At the PET-OMAD-S (machine-learned potential) level, In3Li (Pm-3m) shows an energy of formation of -0.17 eV/atom.